DFT results

compound & symmetry & case & functional & remark & result & expt. \\
\hline
SnAsTe3 & P21/m & - & r2SCAN & - & calculated band gap E$_{g}$ 0.00 eV & - \\
Cu$_{2}$O & Fd$\bar{3}$m, cubic & - & r2SCAN & - & formation enthalpy -0.27 eV per atom & Cu2O (cubic, Pn-3m): formation enthalpy -168.6 kJ/mol, or -0.5825 eV/atom \\
Sc$_{2}$SiBSe & P$\bar{6}$m2, hexagonal & (11$\bar{2}$4) face & r2SCAN & - & work function Φ 3.63 eV & - \\
Zn(NO$_{2}$)F$_{3}$ & P6$_{3}$/m, hexagonal & - & r²SCAN+rVV10 & - & magnetic moment 0.00 Bohr magnetons per atom & - \\
Zr$_{3}$Si$_{2}$ & P4/mbm, tetragonal & (3 1 0) face & r2SCAN & - & work function Φ 3.78 eV & - \\
TiNbS$_{3}$ & R$\bar{3}$, rhombohedral & - & r²SCAN, from the Fermi surface & - & mean free-carrier plasma frequency ω$_{pl}$ 2.06 eV & - \\
BiScS3 & P21/m & - & HSE06 & - & calculated min. direct gap 2.42 eV & - \\
Ag$_{2}$Be$_{7}$Te$_{8}$ & P$\bar{4}$m2, tetragonal & - & r²SCAN+rVV10 & - & density 5.60 g/cm^3; decomposition energy ΔE$_{d}$ (compound minus competing phases) 54 meV per atom; crystal binding energy relative to isolated atoms 3.49 eV per atom & - \\
HgZn$_{2}$BeSe$_{4}$ & I$\bar{4}$2m, tetragonal & carriers: electrons & full matrix elements in PBEsol, on HSE06's bands & - & mobility of electrons from a full-matrix-element calculation 550 cm²/(V s) & - \\
ordered InSb$_{0.75}$As$_{0.25}$ & P$\bar{4}$3m, cubic & - & HSE06, intrinsic part, bands filled at 300 K & - & σ$_{SH}$ (HSE06) 1 ħ/e S/cm; collinear spin Hall conductivity from HSE06 with spins parallel to the spin current 0 ħ/e S/cm & - \\
Ti3SiN2 & P63/mmc & spin-orbit: if heavy & phonons alone in r²SCAN, at 300 K & - & phonon-limited electrical resistivity at 300 K (r2SCAN, including any spin-orbit correction) 52.74 μΩ cm; electronic mean free path ℓ at T = 300 K from r²SCAN, with any spin–orbit coupling correction included 3.5 nm & - \\
Cs$_{4}$SCl$_{2}$ & Cmmm, orthorhombic & - & r²SCAN+rVV10 & - & modulus of elasticity in shear 4 GPa; elastic modulus (E) 10 GPa & - \\
MoO3 & Pmc21 & - & r2SCAN & - & formation enthalpy -2.06 eV per atom & MoO3 (molybdite, Pnma): formation enthalpy -745.2 kJ/mol (298 K) \\
BaSe$_{2}$ & C222$_{1}$, orthorhombic & - & HSE06 & - & calculated min. direct gap 1.71 eV & - \\
Na$_{2}$Pt$_{3}$Sb$_{2}$O$_{12}$ & P$\bar{1}$, triclinic & - & r²SCAN+rVV10 & - & incompressibility 80 GPa & - \\
GaSiSe & R$\bar{3}$m, rhombohedral & (0001) face & r²SCAN+rVV10 & - & IP 5.73 eV & - \\
GeIrSe & P2$_{1}$/c, monoclinic & - & r²SCAN+rVV10 & - & incompressibility 154 GPa & - \\
CsNaY$_{3}$(O$_{2}$)F$_{9}$ & Amm2, orthorhombic & - & r²SCAN+rVV10 & - & density 4.10 g/cm^3; decomposition energy ΔE$_{d}$ (compound minus competing phases) 101 meV per atom; crystal binding energy relative to isolated atoms 5.52 eV per atom & - \\
Ga2AlV3O12 & C2/m & - & r²SCAN+U & - & incompressibility 167 GPa & - \\
NaMgScTeSe$_{2}$ & R3m, rhombohedral & - & HSEsol & - & volume per atom 25.4 Å³/atom & - \\
Ba$_{2}$Sn$_{3}$O$_{8}$ & C2/m, monoclinic & - & Boltzmann equation in r²SCAN & - & off-diagonal fraction κ$_{OD}$/κ$_{L}$ at 300 K (BTE, r2SCAN) 3.40 %; κ$_{ph}$ anisotropy ratio (max/min, 300 K, r2SCAN-BTE) 1.58; smallest principal value of the lattice thermal conductivity tensor at 300 K from the Boltzmann transport equation with r²SCAN 5.12 W m⁻¹ K⁻¹; r2SCAN average phonon linewidth-to-frequency ratio at 300 K 1.7 %; mean κ$_{lat}$ at T = 300 K obtained by solving the phonon Boltzmann equation with r2SCAN force constants 6.56 W m⁻¹ K⁻¹ & - \\
SiSF$_{8}$ & R3, rhombohedral & - & r²SCAN+rVV10 & - & calculated band gap E$_{g}$ 5.52 eV & - \\
AgMgHgAlO$_{4}$ & P2/m, monoclinic & - & r²SCAN with independent particles and HSE06's gap, at 589 nm & - & refractive-index anisotropy Δn at 589 nm (when below the direct energy gap) 0.092; index of refraction at λ = 589 nm (if hν is below the direct bandgap) 2.54 & - \\
Hf$_{3}$CoIr$_{2}$Bi$_{3}$ & Imm2, orthorhombic & - & r2SCAN & with spin-orbit coupling & decomposition energy ΔE$_{d}$ (compound minus competing phases) 47 meV per atom & - \\
ordered Ge$_{0.5}$Si$_{0.5}$O$_{2}$ & Cmmm, orthorhombic & temperature: 300 & Boltzmann equation in r²SCAN & - & mean κ$_{lat}$ at T = 300 K obtained by solving the phonon Boltzmann equation with r2SCAN force constants 53.62 W m⁻¹ K⁻¹; lowest directional κ$_{L}$ at 300 K (r2SCAN) 42.1 W m⁻¹ K⁻¹; κ$_{ph}$ anisotropy ratio (max/min, 300 K, r2SCAN-BTE) 1.64; average phonon linewidth-to-frequency ratio at 300 K from the Boltzmann transport equation with r2SCAN 0.69 %; off-diagonal fraction κ$_{OD}$/κ$_{L}$ at 300 K (BTE, r2SCAN) 0.61 % & - \\
LaSc$_{2}$RhTe$_{6}$ & Cmc2$_{1}$, orthorhombic & - & HSE06 & - & volume per atom 32.8 Å³/atom & - \\
AgCu$_{2}$Sc$_{3}$Se$_{6}$ & P31m, trigonal & - & r2SCAN & - & density 5.32 g/cm^3; decomposition energy ΔE$_{d}$ (compound minus competing phases) 33 meV per atom; crystal binding energy relative to isolated atoms 4.42 eV per atom & - \\
MgSb2S4 & Pnma & - & HSE06 & - & calculated band gap E$_{g}$ 1.93 eV & - \\
Li$_{3}$Zn$_{2}$Sn$_{4}$ & P6$_{3}$/mmc, hexagonal & (0001) face, differently terminated & r2SCAN & - & surface energy 0.59 J m⁻² & - \\
ScZrZnGa$_{3}$Al$_{10}$ & P4mm, tetragonal & - & r2SCAN & - & formation enthalpy -0.23 eV per atom & - \\
Mg2AlTi9N12 & R3m & - & r2SCAN & - & volume per atom 9.7 Å³/atom & - \\
CuTa$_{3}$O$_{8}$ & Ibam, orthorhombic & - & r2SCAN & - & modulus of elasticity in shear 93 GPa; elastic modulus (E) 244 GPa & - \\